Simulation summary

Crystal  Symmetry  Theory  Mean Ir–neighbor distance (14 nearest neighbors) [Å]
IrRuNi2Cu4Al8  Immm  PBE  2.751
Al<sub>4</sub>NiPtIrRu  Pmmm  PBEsol  2.757